Computed values

homonuclear pair of neutral rhodium atoms in isolation, lowest electronic state found, relative to the separate atoms / scalar-relativistic MP2 (remark: not checked against measurements) / pair potential V(r) at r = 1 Å: 190.9 eV / pair potential V(r) at r = 1.1 Å: 114.7 eV / pair potential V(r) at r = 1.2 Å: 68.81 eV / pair potential V(r) at r = 1.3 Å: 40.51 eV / pair potential V(r) at r = 1.4 Å: 22.88 eV
an isolated pair of neutral Rb and Pb atoms, lowest electronic state found, relative to the separate atoms / scalar-relativistic LDA (remark: not checked against measurements; lacks spin-orbit coupling, which matters here) / pair potential V(r) at r = 1.8 Å: 13.27 eV / pair potential V(r) at r = 2 Å: 6.265 eV / pair potential V(r) at r = 2.2 Å: 2.756 eV / pair potential V(r) at r = 2.4 Å: 0.871 eV / pair potential V(r) at r = 2.6 Å: -0.351 eV / pair potential V(r) at r = 2.8 Å: -1.010 eV
isolated neutral H–Al atom pair, lowest electronic state found, relative to the separate atoms / scalar-relativistic r2SCAN (remark: not checked against measurements) / pair potential V(r) at r = 1.2 Å: -0.949 eV / pair potential V(r) at r = 1.3 Å: -1.949 eV
isolated neutral Ga–Pd atom pair, lowest electronic state found, relative to the separate atoms / scalar-relativistic r2SCAN (remark: not checked against measurements) / pair potential V(r) at r = 0.3 Å: 8909.8 eV / pair potential V(r) at r = 0.35 Å: 5961.3 eV / pair potential V(r) at r = 0.4 Å: 4147.3 eV / pair potential V(r) at r = 0.45 Å: 2995.4 eV / pair potential V(r) at r = 0.5 Å: 2150.4 eV / pair potential V(r) at r = 0.6 Å: 1129.2 eV
isolated neutral Zn–Pd atom pair, lowest electronic state found, relative to the separate atoms / scalar-relativistic LDA (remark: not checked against measurements) / pair potential V(r) at r = 0.3 Å: 8644.0 eV / pair potential V(r) at r = 0.35 Å: 5794.6 eV / pair potential V(r) at r = 0.4 Å: 4020.0 eV / pair potential V(r) at r = 0.45 Å: 2895.7 eV / pair potential V(r) at r = 0.5 Å: 2094.6 eV / pair potential V(r) at r = 0.6 Å: 1091.4 eV
isolated neutral Cr–Br atom pair, lowest electronic state found, relative to the separate atoms / scalar-relativistic PBE0 (remark: not checked against measurements) / pair potential V(r) at r = 2 Å: -2.345 eV
isolated neutral C–Rb atom pair, lowest electronic state found, relative to the separate atoms / scalar-relativistic LDA (remark: not checked against measurements) / pair potential V(r) at r = 1.5 Å: 3.577 eV / pair potential V(r) at r = 1.6 Å: 1.980 eV / pair potential V(r) at r = 1.8 Å: 0.182 eV / pair potential V(r) at r = 2 Å: -1.320 eV / pair potential V(r) at r = 2.2 Å: -2.210 eV
isolated neutral Ar–Cd atom pair, lowest electronic state found, relative to the separate atoms / scalar-relativistic r2SCAN (remark: not checked against measurements) / pair potential V(r) at r = 0.25 Å: 9073.5 eV / pair potential V(r) at r = 0.3 Å: 6061.8 eV / pair potential V(r) at r = 0.35 Å: 4139.4 eV / pair potential V(r) at r = 0.4 Å: 2896.1 eV / pair potential V(r) at r = 0.5 Å: 1557.3 eV / pair potential V(r) at r = 0.6 Å: 916.1 eV
isolated neutral Mn–Br atom pair, lowest electronic state found, relative to the separate atoms / scalar-relativistic CCSD(T) (remark: not checked against measurements) / pair potential V(r) at r = 2 Å: -1.715 eV
isolated neutral K–Mn atom pair, lowest electronic state found, relative to the separate atoms / scalar-relativistic Hartree-Fock (remark: not checked against measurements) / pair potential V(r) at r = 1.1 Å: 56.58 eV / pair potential V(r) at r = 1.2 Å: 40.58 eV / pair potential V(r) at r = 1.3 Å: 29.31 eV / pair potential V(r) at r = 1.4 Å: 21.61 eV / pair potential V(r) at r = 1.5 Å: 16.26 eV / pair potential V(r) at r = 1.6 Å: 12.52 eV
an isolated pair of neutral Mo and Pd atoms, lowest electronic state found, relative to the separate atoms / scalar-relativistic ωB97M-V (remark: not checked against measurements) / pair potential V(r) at r = 0.3 Å: 11327.3 eV / pair potential V(r) at r = 0.35 Å: 7784.9 eV / pair potential V(r) at r = 0.4 Å: 5388.6 eV / pair potential V(r) at r = 0.45 Å: 3807.9 eV / pair potential V(r) at r = 0.5 Å: 2783.5 eV / pair potential V(r) at r = 0.6 Å: 1590.3 eV
isolated neutral Be–Hg atom pair, lowest electronic state found, relative to the separate atoms / scalar-relativistic PBE0 (remark: not checked against measurements) / pair potential V(r) at r = 1 Å: 47.61 eV / pair potential V(r) at r = 1.1 Å: 31.33 eV / pair potential V(r) at r = 1.2 Å: 21.02 eV / pair potential V(r) at r = 1.3 Å: 14.29 eV / pair potential V(r) at r = 1.4 Å: 9.809 eV / pair potential V(r) at r = 1.5 Å: 6.735 eV
isolated neutral Kr–Re atom pair, lowest electronic state found, relative to the separate atoms / scalar-relativistic CCSD(T) (remark: not checked against measurements) / pair potential V(r) at r = 0.6 Å: 1667.9 eV / pair potential V(r) at r = 0.7 Å: 943.7 eV / pair potential V(r) at r = 0.8 Å: 568.8 eV / pair potential V(r) at r = 0.9 Å: 355.1 eV / pair potential V(r) at r = 1 Å: 225.9 eV
isolated neutral Rh–Tl atom pair, lowest electronic state found, relative to the separate atoms / scalar-relativistic Hartree-Fock (remark: not checked against measurements) / pair potential V(r) at r = 0.4 Å: 8167.5 eV / pair potential V(r) at r = 0.45 Å: 5696.3 eV / pair potential V(r) at r = 0.5 Å: 4094.2 eV / pair potential V(r) at r = 0.6 Å: 2270.0 eV / pair potential V(r) at r = 0.7 Å: 1313.1 eV / pair potential V(r) at r = 0.8 Å: 774.4 eV
an isolated pair of neutral Na and Zr atoms, lowest electronic state found, relative to the separate atoms / scalar-relativistic CCSD(T) (remark: not checked against measurements) / pair potential V(r) at r = 1.3 Å: 27.46 eV / pair potential V(r) at r = 1.4 Å: 18.81 eV / pair potential V(r) at r = 1.5 Å: 12.80 eV / pair potential V(r) at r = 1.6 Å: 8.801 eV
isolated neutral S–Ge atom pair, lowest electronic state found, relative to the separate atoms / scalar-relativistic LDA (remark: not checked against measurements) / pair potential V(r) at r = 1.8 Å: -6.054 eV
isolated neutral Al–Sn atom pair, lowest electronic state found, relative to the separate atoms / scalar-relativistic CCSD(T) (remark: not checked against measurements; the basis may hold a barely bound electron too tightly) / pair potential V(r) at r = 0.4 Å: 2317.2 eV
isolated neutral F–Nb atom pair, lowest electronic state found, relative to the separate atoms / scalar-relativistic CCSD(T) (remark: not checked against measurements) / pair potential V(r) at r = 0.3 Å: 2896.6 eV / pair potential V(r) at r = 0.35 Å: 1967.5 eV / pair potential V(r) at r = 0.4 Å: 1388.4 eV / pair potential V(r) at r = 0.45 Å: 1012.3 eV / pair potential V(r) at r = 0.5 Å: 754.7 eV / pair potential V(r) at r = 0.6 Å: 424.6 eV
an isolated pair of neutral Tl and Bi atoms, lowest electronic state found, relative to the separate atoms / scalar-relativistic ωB97M-V (remark: not checked against measurements) / pair potential V(r) at r = 0.45 Å: 8601.0 eV / pair potential V(r) at r = 0.5 Å: 6042.5 eV / pair potential V(r) at r = 0.6 Å: 3250.3 eV / pair potential V(r) at r = 0.7 Å: 1878.6 eV / pair potential V(r) at r = 0.8 Å: 1127.5 eV / pair potential V(r) at r = 0.9 Å: 699.5 eV
isolated neutral Ar–Hf atom pair, lowest electronic state found, relative to the separate atoms / scalar-relativistic ωB97M-V (remark: not checked against measurements) / pair potential V(r) at r = 0.3 Å: 7537.8 eV / pair potential V(r) at r = 0.35 Å: 5029.7 eV / pair potential V(r) at r = 0.4 Å: 3476.1 eV / pair potential V(r) at r = 0.45 Å: 2441.5 eV / pair potential V(r) at r = 0.5 Å: 1744.7 eV / pair potential V(r) at r = 0.6 Å: 954.5 eV
an isolated pair of neutral O and Cs atoms, lowest electronic state found, relative to the separate atoms / scalar-relativistic LDA (remark: not checked against measurements) / pair potential V(r) at r = 0.2 Å: 7974.5 eV / pair potential V(r) at r = 0.25 Å: 4908.6 eV / pair potential V(r) at r = 0.3 Å: 3240.7 eV / pair potential V(r) at r = 0.35 Å: 2257.2 eV / pair potential V(r) at r = 0.4 Å: 1617.3 eV / pair potential V(r) at r = 0.45 Å: 1172.0 eV
isolated neutral K–Cu atom pair, lowest electronic state found, relative to the separate atoms / scalar-relativistic CCSD(T) (remark: not checked against measurements) / pair potential V(r) at r = 0.2 Å: 10320.4 eV / pair potential V(r) at r = 0.25 Å: 6362.4 eV / pair potential V(r) at r = 0.3 Å: 4085.6 eV / pair potential V(r) at r = 0.35 Å: 2750.0 eV / pair potential V(r) at r = 0.4 Å: 1939.0 eV / pair potential V(r) at r = 0.45 Å: 1418.3 eV
isolated neutral Be–Cl atom pair, lowest electronic state found, relative to the separate atoms / scalar-relativistic Hartree-Fock (remark: not checked against measurements) / pair potential V(r) at r = 0.07 Å: 8847.1 eV / pair potential V(r) at r = 0.1 Å: 5264.1 eV / pair potential V(r) at r = 0.125 Å: 3711.6 eV / pair potential V(r) at r = 0.15 Å: 2755.5 eV / pair potential V(r) at r = 0.2 Å: 1689.2 eV / pair potential V(r) at r = 0.25 Å: 1122.9 eV
isolated neutral Ru–Pb atom pair, lowest electronic state found, relative to the separate atoms / scalar-relativistic LDA (remark: not checked against measurements; lacks spin-orbit coupling, which matters here) / pair potential V(r) at r = 1.1 Å: 190.8 eV / pair potential V(r) at r = 1.2 Å: 123.9 eV / pair potential V(r) at r = 1.3 Å: 80.04 eV / pair potential V(r) at r = 1.4 Å: 51.14 eV / pair potential V(r) at r = 1.5 Å: 32.08 eV / pair potential V(r) at r = 1.6 Å: 19.49 eV
homonuclear pair of neutral tantalum atoms in isolation, lowest electronic state found, relative to the separate atoms / scalar-relativistic LDA (remark: not checked against measurements) / pair potential V(r) at r = 0.4 Å: 10100.3 eV / pair potential V(r) at r = 0.45 Å: 7035.4 eV / pair potential V(r) at r = 0.5 Å: 4946.4 eV / pair potential V(r) at r = 0.6 Å: 2508.4 eV / pair potential V(r) at r = 0.7 Å: 1337.1 eV / pair potential V(r) at r = 0.8 Å: 748.1 eV
isolated neutral Br–I atom pair, lowest electronic state found, relative to the separate atoms / scalar-relativistic PBE0 (remark: not checked against measurements) / pair potential V(r) at r = 0.3 Å: 10856.3 eV / pair potential V(r) at r = 0.35 Å: 7409.6 eV / pair potential V(r) at r = 0.4 Å: 5157.1 eV / pair potential V(r) at r = 0.45 Å: 3644.9 eV / pair potential V(r) at r = 0.5 Å: 2664.8 eV / pair potential V(r) at r = 0.6 Å: 1533.4 eV
isolated neutral Te–Ir atom pair, lowest electronic state found, relative to the separate atoms / scalar-relativistic LDA (remark: not checked against measurements) / pair potential V(r) at r = 0.4 Å: 8583.4 eV / pair potential V(r) at r = 0.45 Å: 5964.1 eV / pair potential V(r) at r = 0.5 Å: 4289.7 eV / pair potential V(r) at r = 0.6 Å: 2379.6 eV / pair potential V(r) at r = 0.7 Å: 1367.7 eV / pair potential V(r) at r = 0.8 Å: 808.4 eV
isolated neutral Al–Sb atom pair, lowest electronic state found, relative to the separate atoms / scalar-relativistic Hartree-Fock (remark: not checked against measurements) / pair potential V(r) at r = 1.2 Å: 50.40 eV / pair potential V(r) at r = 1.3 Å: 34.95 eV / pair potential V(r) at r = 1.4 Å: 24.51 eV / pair potential V(r) at r = 1.5 Å: 17.22 eV / pair potential V(r) at r = 1.6 Å: 11.98 eV / pair potential V(r) at r = 1.8 Å: 5.580 eV
isolated neutral Sr–Ir atom pair, lowest electronic state found, relative to the separate atoms / scalar-relativistic r2SCAN (remark: not checked against measurements; lacks spin-orbit coupling, which matters here) / pair potential V(r) at r = 1.8 Å: 1.119 eV / pair potential V(r) at r = 2 Å: -1.593 eV / pair potential V(r) at r = 2.2 Å: -2.751 eV
an isolated pair of neutral Al and Ca atoms, lowest electronic state found, relative to the separate atoms / scalar-relativistic ωB97M-V (remark: not checked against measurements) / pair potential V(r) at r = 1 Å: 80.11 eV / pair potential V(r) at r = 1.1 Å: 54.27 eV / pair potential V(r) at r = 1.2 Å: 36.57 eV / pair potential V(r) at r = 1.3 Å: 25.06 eV / pair potential V(r) at r = 1.4 Å: 17.60 eV / pair potential V(r) at r = 1.5 Å: 12.70 eV
isolated neutral Cl–Lu atom pair, lowest electronic state found, relative to the separate atoms / scalar-relativistic r2SCAN (remark: not checked against measurements) / pair potential V(r) at r = 0.7 Å: 524.6 eV / pair potential V(r) at r = 0.8 Å: 323.0 eV / pair potential V(r) at r = 0.9 Å: 201.1 eV / pair potential V(r) at r = 1 Å: 126.5 eV / pair potential V(r) at r = 1.1 Å: 81.70 eV / pair potential V(r) at r = 1.2 Å: 53.62 eV
isolated neutral S–Sc atom pair, lowest electronic state found, relative to the separate atoms / scalar-relativistic r2SCAN (remark: not checked against measurements) / pair potential V(r) at r = 1 Å: 74.23 eV / pair potential V(r) at r = 1.1 Å: 47.00 eV / pair potential V(r) at r = 1.2 Å: 30.44 eV / pair potential V(r) at r = 1.3 Å: 19.49 eV / pair potential V(r) at r = 1.4 Å: 11.33 eV / pair potential V(r) at r = 1.5 Å: 5.386 eV